First-principles data

formula & space group & case & functional & remark & result \\
\hline
MgHgZnS3 & Imm2 & (100) surface, 7.9 Å film & SCAN & - & calculated minimum vertical band gap 1.846 eV \\
ordered InAs0.5Sb0.5 & P4/nmm & (1 0 0) facet, 8.5-Å-thick slab & r²SCAN+D3(BJ) & - & surface energy per unit area 0.5 J m-2 \\
Hg6SeTe5 & P2 & As at the Te position (As_Te) (site 1 of 3), 1 out of 10 & r²SCAN & - & energy of substitution 1.1 eV \\
L12 Co3Ta & Pm-3m & Zr at the Co position (Zr_Co), 1 out of 24 & r²SCAN+rVV10 & - & energy of substitution 1.7 eV \\
SnCdO2 & Pm & neutral missing O atom (v_O) (site 2 of 6), periodic cell with 24 atoms & rev-vdW-DF2 & - & calculated largest gap near E_F 0.230 eV; calculated energy gap between occupied and unoccupied states 0.230 eV \\
Ga4In3AsSb6 & Cm & neutral In on the Sb site (In_Sb) (site 1 of 6), periodic cell with 42 atoms & HSE06 & doubtful: the moment doesn't fit the electron count, so bands are partly filled on this k-mesh & calculated energy gap between occupied and unoccupied states 0.000 eV; M_tot per cell 1 μ_B; largest single-site spin moment (m_max) 0.075 μ_B \\
NbMo2Se2Te4 & P3m1 & I substituting for Te (site 3 of 4), 1 in 16 & mBEEF & doubtful: the cells may differ in a second way, such as a distortion that only some of them made, so their differences needn't come from the stated change & near-Fermi-level density of states (DOS, window half-width ≈ 0.4 eV) 0.407 states/eV per atom \\
L12-ordered PtFe3 & - & (3 1 1) facet, 6.6-Å-thick slab & N12 & - & near-Fermi-level density of states (DOS, window half-width ≈ 0.2 eV) 1.196 states/eV per atom; DOS spin polarization near E_F -73.81 %; largest single-site spin moment (m_max) 2.861 μ_B \\
Ga2InAs2Sb & Imm2 & (1 0 0) facet, 6.3-Å-thick slab & r²SCAN & - & calculated minimum vertical band gap 0.916 eV \\
Mg3Se2Te & Cc & (010) surface, 19.4 Å film & LDA & - & electron affinity (EA) 3.9 eV \\
Rh3Ni2CuAl6 & C2/m & Ru substituting for Rh (site 1 of 2), 1 in 9 & HSE06 & - & near-Fermi-level density of states (DOS, window half-width ≈ 0.4 eV) 0.314 states/eV per atom \\
Ga2B4As3Sb3 & P3m1 & Al at the B position (Al_B) (site 3 of 4), 1 out of 12 & r²SCAN & - & lattice parameter a 3.803 Å; cell length c 18.73 Å; mean dopant–neighbour distance over the 4 closest atoms 2.551 Å; volume change per atom 3.336 % \\
AlGa5N5As & P3 & neutral missing Ga atom (v_Ga) (site 3 of 3), periodic cell with 36 atoms & r²SCAN & - & mean radial displacement of the defect's first coordination shell (positive outward) 0.326 Å; largest atomic shift in the host crystal 0.399 Å \\
InCuRhZr & F-43m & (1 1 0) facet, 9.1-Å-thick slab & PBEsol & - & surface energy per unit area 1.6 J m-2 \\
ordered Mg0.375Cd0.625Se & Pm & S at the Se position (S_Se) (site 6 of 6), 1 out of 16 & r²SCAN & - & lattice parameter a 6.962 Å; unit-cell edge length b 8.563 Å; cell length c 7.410 Å; mean dopant–neighbour distance over the 4 closest atoms 2.502 Å; volume change per atom -0.886 % \\
SrRbCl2Br & P4/mbm & - & GW (G₀W₀@r²SCAN) & - & calculated minimum vertical band gap 7.244 eV \\
FeTeO3F & P21/c & - & HSE06 & not the ground state & net magnetization 0.8 μB per atom \\
ordered Cs0.75Na0.25Te & Immm & (0 1 0) facet, 9.7-Å-thick slab & r²SCAN & - & average nearest-neighbor distance 3.202 Å; vertical distance between the film's topmost and bottommost nuclei 9.244 Å; shortest interatomic distance 2.746 Å \\
Mg2BeCdS4 & R3m & Mn substituting for Cd (site 1 of 2), 1 in 6 & r²SCAN & - & M_tot per cell 5 μ_B; largest single-site spin moment (m_max) 4.293 μ_B \\
HfAg2BaSe4 & I222 & (0 1 0) facet, 11.4-Å-thick slab & HSE06 & - & electron affinity (EA) 3.9 eV \\
Sn6Co4Ca & - & slab model of the (001) surface, ≈9-Å-thick layer with the outermost Sn substituted by Pb, indices in the ordered crystal's lattice basis & PBEsol & - & near-Fermi-level density of states (DOS, window half-width ≈ 0.2 eV) 0.600 states/eV per atom \\
AlMn3Cr2 & P4/mmm & - & r²SCAN & - & enthalpy of formation 0.1 eV atom⁻¹ \\
double perovskite La2MgGeO6 & - & Cu at the Ge position (Cu_Ge), 1 out of 4 & HSE06 & - & calculated largest gap near E_F 3.541 eV; calculated energy gap between occupied and unoccupied states 0.878 eV; M_tot per cell 1 μ_B; largest single-site spin moment (m_max) 0.511 μ_B \\
Ac2MgO4 & I4/mmm & - & r²SCAN & - & hole effective mass m_h* harmonically averaged over directions 1.475 m_e \\
CaPtCuGa2 & P4/nmm & - & PBEsol & - & lowest q = 0 optical phonon frequency ν_opt (minus sign if imaginary) -35.14 cm^-1 \\
ordered Sr0.75Ca0.25Ag & P4/mmm & In at the Ag position (In_Ag), 1 out of 16 & r²SCAN+SOC & - & near-Fermi-level density of states (DOS, window half-width ≈ 0.4 eV) 0.659 states/eV per atom \\
MgIn2SiN4 & I-42m & - & PBEsol & doubtful & hole effective mass m_h* harmonically averaged over directions 1.010 m_e \\
KCsSiH6 & F-43m & neutral H self-interstitial (H_i), periodic cell with 72 atoms & r²SCAN & - & M_tot per cell 1 μ_B; largest single-site spin moment (m_max) 0.045 μ_B \\
CaRhAl11 & P-1 & neutral Al interstitial, 26-atom cell, from the pure elements & HSE06 & doubtful: it includes the strain energy of another functional's geometry & formation energy 2.7 eV \\
CoMn4Ti5 & P4/mmm & - & PBEsol & - & enthalpy of formation -0.3 eV atom⁻¹ \\
CoPdO2 delafossite & - & neutral Co on the Pd site (Co_Pd), 28-atom simulation cell, with respect to the elemental phases & HSE06 & doubtful: it includes the strain energy of another functional's geometry & formation energy -0.8 eV \\
GaTa5B2 & Fmmm & neutral Ga on the Ta site (Ga_Ta) (14-fold site), 32-atom simulation cell, with respect to the elemental phases & r²SCAN+D3(BJ) & - & formation energy 1.2 eV \\